DFT results

crystal	space group	system	functional	ε_⊥ (normal to the (0001) plane) [%]
Ba3SrNb2O9	P-3m1	under biaxial strain of +1.5% in the (0001) plane	DFT (PBE)	-1.700
ordered Na0.75Li0.25Cl0.75I0.25	R3m	under biaxial strain of +1% in the (0001) plane	DFT (PBEsol)	-0.815